First-principles data

Crystal  Case  Theory  Remark  Coadsorption energy E_co-ads of both molecules before they react, negative if bound [eV]  Energy of the separated products relative to the separated reactants [eV]  Reaction energy ΔE, separated reactants → separated products, at the most favorable site found [eV]  Energy of reaction from isolated reactants to adsorbed products, before any product desorbs [eV]  Combined desorption energy of both gas-phase products [eV]
hydroxylated (101) surface of α-cristobalite SiO2, 4.9 OH nm⁻², all single silanols  reaction O-AlMe(OiPr)* + H2O + H2O → O-Al(OH)(OiPr)* + CH4 + H2O (co-reactant's ligand exchange; following O-H* + AlMe2(OiPr) → O-AlMe(OiPr)* + CH4; the grafted Al is bonded to one O and one OH of the surface), A = 1.63 nm² per surface cell  rev-vdW-DF2//r2SCAN+rVV10  not checked against measurements  -1.50  -1.29  -1.40  -2.00  0.71